Sn_i in amorphous InGaZnO4, charge +4, mean over cells
functional: r2SCAN meta-GGA
remark: not checked against measurements; a learned potential made the glass; a lower path may be missing
overall barrier to travel 10 Å from the most stable position: 3.75 eV

Pb_i in amorphous SiO2, charge +1, mean over cells
functional: r²SCAN+rVV10 on r²SCAN geometries
remark: the same calculation in r2SCAN missed its lab check; a learned potential made the glass
overall barrier to travel 10 Å from the most stable position: 0.90 eV

Na interstitial defect in hydrogenated amorphous silicon nitride with excess Si (SiN:H, 13 at.% H), charge 0, mean over cells
functional: PBEsol on r²SCAN geometries
remark: not checked against measurements; the glass is a bond-switching model; charge or spin leaves the guest in some cells; a lower path may be missing
overall barrier to travel 10 Å from the most stable position: 2.38 eV

an extra In atom in organosilicate glass (SiCOH) with one methyl group to each Si, charge +1, mean over cells
functional: r2SCAN meta-GGA
remark: not checked against measurements; the glass is a bond-switching model
overall barrier to travel 10 Å from the most stable position: 0.87 eV

Mo_i in amorphous TiO2, charge +3, mean over cells
functional: r²SCAN+rVV10 on r²SCAN geometries
remark: not checked against measurements; a learned potential made the glass; a lower path may be missing; charge or spin leaves the guest in some cells; an electronic state is unsure
overall barrier to travel 10 Å from the most stable position: 3.28 eV

Cu interstitial in hydrogenated amorphous silicon carbonitride (a-SiCN:H, 39 at.% H), charge 0, mean over cells
functional: PBEsol on r²SCAN geometries
remark: not checked against measurements; the glass is a bond-switching model
overall barrier to travel 10 Å from the most stable position: 1.48 eV

Ir_i in amorphous Si3N4, charge +1, mean over cells
functional: r²SCAN+rVV10 on r²SCAN geometries
remark: not checked against measurements; a learned potential made the glass; the guest binds to a flaw of the glass in some cells; a lower path may be missing
overall barrier to travel 10 Å from the most stable position: 3.99 eV

Li interstitial in hydrogenated amorphous silicon carbonitride (a-SiCN:H, 21 at.% H), charge 0, mean over cells
functional: PBEsol on r²SCAN geometries
remark: not checked against measurements; the glass is a bond-switching model; charge or spin leaves the guest in some cells; the guest binds to a flaw of the glass in some cells
overall barrier to travel 10 Å from the most stable position: 1.23 eV

Mo_i in amorphous GeO2, charge +1, mean over cells
functional: HSE06 on r²SCAN geometries
remark: not checked against measurements; a learned potential made the glass; charge or spin leaves the guest in some cells; an electronic state is unsure; a lower path may be missing
overall barrier to travel 10 Å from the most stable position: 4.86 eV

Na_i in amorphous TiSi2O6, charge +1, mean over cells
functional: r2SCAN meta-GGA
remark: not checked against measurements; a learned potential made the glass
overall barrier to travel 10 Å from the most stable position: 0.62 eV

Al_i in amorphous MgAl2O4, charge 0, mean over cells
functional: HSE06 on r²SCAN geometries
remark: not checked against measurements; a learned potential made the glass; charge or spin leaves the guest in some cells; an electronic state is unsure
overall barrier to travel 10 Å from the most stable position: 2.30 eV

extra Ru atom in borophosphosilicate glass at a 3:2:14 ratio of B to P to Si, charge +1, mean over cells
functional: r²SCAN+rVV10 on r²SCAN geometries
remark: not checked against measurements; the glass is a bond-switching model
overall barrier to travel 10 Å from the most stable position: 1.43 eV

Rb_i in CDO (SiCOH), CH3/Si = 2/3, charge +1, mean over cells
functional: r²SCAN+rVV10 on r²SCAN geometries
remark: not checked against measurements; the glass is a bond-switching model
overall barrier to travel 10 Å from the most stable position: 0.87 eV

interstitial Ru in a-C:H (36 at.% H), charge 0, mean over cells
functional: r²SCAN+rVV10 on r²SCAN geometries
remark: not checked against measurements; the glass is a bond-switching model; a saddle is unconfirmed
overall barrier to travel 10 Å from the most stable position: 3.60 eV

an extra Pb atom in hydrogenated amorphous silicon carbonitride (SiCN:H) with 39% H, charge 0, mean over cells
functional: r²SCAN+rVV10 on r²SCAN geometries
remark: not checked against measurements; the glass is a bond-switching model; a lower path may be missing; charge or spin leaves the guest in some cells; an electronic state is unsure
overall barrier to travel 10 Å from the most stable position: 2.92 eV

single Ru impurity in hydrogenated a-SiC with 42% H, charge 0, mean over cells
functional: HSE06 on r²SCAN geometries
remark: not checked against measurements; the glass is a bond-switching model; an electronic state is unsure
overall barrier to travel 10 Å from the most stable position: 3.70 eV

interstitially incorporated Al in H-containing amorphous SiBCN (8% H), charge +1, mean over cells
functional: DD-PBE0 on r²SCAN geometries
remark: not checked against measurements; the glass is a bond-switching model; the guest binds to a flaw of the glass in some cells; a lower path may be missing
overall barrier to travel 10 Å from the most stable position: 5.10 eV

Na_i in amorphous AlN, charge +1, mean over cells
functional: PBEsol on r²SCAN geometries
remark: not checked against measurements; a learned potential made the glass; a lower path may be missing
overall barrier to travel 10 Å from the most stable position: 3.12 eV

an extra Co atom in hydrogenated amorphous silicon nitride (SiN:H) with 20% H, charge +1, mean over cells
functional: PBEsol on r²SCAN geometries
remark: not checked against measurements; the glass is a bond-switching model
overall barrier to travel 10 Å from the most stable position: 1.75 eV

an extra Sr atom in organosilicate glass (SiCOH) with one methyl group to each Si, charge +2, mean over cells
functional: r2SCAN meta-GGA
remark: not checked against measurements; the glass is a bond-switching model; a saddle is unconfirmed
overall barrier to travel 10 Å from the most stable position: 1.57 eV

Mg interstitial in hydrogenated amorphous silicon carbonitride (a-SiCN:H, 39 at.% H), charge 0, mean over cells
functional: r2SCAN meta-GGA
remark: not checked against measurements; the glass is a bond-switching model; a lower path may be missing
overall barrier to travel 10 Å from the most stable position: 2.82 eV

an extra Cu atom in amorphous SnO2, charge +1, mean over cells
functional: PBEsol on r²SCAN geometries
remark: not checked against measurements; a learned potential made the glass; charge or spin leaves the guest in some cells; an electronic state is unsure; may be too low, as a lower state was found
overall barrier to travel 10 Å from the most stable position: 2.72 eV

K_i in amorphous La2Si2O7, charge +1, mean over cells
functional: r²SCAN+rVV10 on r²SCAN geometries
remark: not checked against measurements; a learned potential made the glass
overall barrier to travel 10 Å from the most stable position: 2.12 eV

Zn_i in amorphous Si3N4, charge 0, mean over cells
functional: PBEsol on r²SCAN geometries
remark: not checked against measurements; a learned potential made the glass; the guest binds to a flaw of the glass in some cells; a lower path may be missing
overall barrier to travel 10 Å from the most stable position: 3.41 eV

Mo_i in amorphous Ga2O3, charge +4, mean over cells
functional: HSE06 on r²SCAN geometries
remark: not checked against measurements; a learned potential made the glass; a saddle is unconfirmed; a lower path may be missing
overall barrier to travel 10 Å from the most stable position: 5.25 eV

Cu interstitial in hydrogenated amorphous silicon nitride (a-SiN:H, 20 at.% H), charge 0, mean over cells
functional: HSE06 on r²SCAN geometries
remark: not checked against measurements; the glass is a bond-switching model; charge or spin leaves the guest in some cells; the guest binds to a flaw of the glass in some cells
overall barrier to travel 10 Å from the most stable position: 1.44 eV

Na_i in amorphous Si2N2O, charge +1, mean over cells
functional: r²SCAN+rVV10 on r²SCAN geometries
remark: not checked against measurements; a learned potential made the glass; the guest binds to a flaw of the glass in some cells
overall barrier to travel 10 Å from the most stable position: 2.46 eV

one Mg interstitial in carbon-doped oxide (SiCOH) with one in four bridges being CH2, charge 0, mean over cells
functional: HSE06 on r²SCAN geometries
remark: not checked against measurements; the glass is a bond-switching model; charge or spin leaves the guest in some cells; a lower path may be missing
overall barrier to travel 10 Å from the most stable position: 2.34 eV

K interstitial in hydrogenated amorphous silicon carbonitride (a-SiCN:H, 21 at.% H), charge 0, mean over cells
functional: r2SCAN meta-GGA
remark: not checked against measurements; the glass is a bond-switching model; charge or spin leaves the guest in some cells; the guest binds to a flaw of the glass in some cells; a lower path may be missing
overall barrier to travel 10 Å from the most stable position: 2.79 eV

an extra Tl atom in amorphous Si3N4, charge +1, mean over cells
functional: r2SCAN meta-GGA
remark: not checked against measurements; a learned potential made the glass; the guest binds to a flaw of the glass in some cells; a lower path may be missing
overall barrier to travel 10 Å from the most stable position: 6.26 eV

Cu_i in amorphous Zr2Al2O7, charge +1, mean over cells
functional: HSE06 on r²SCAN geometries
remark: not checked against measurements; a learned potential made the glass
overall barrier to travel 10 Å from the most stable position: 1.39 eV

Na_i in amorphous TeO2, charge +1, mean over cells
functional: r²SCAN+rVV10 on r²SCAN geometries
remark: not checked against measurements; a learned potential made the glass
overall barrier to travel 10 Å from the most stable position: 1.22 eV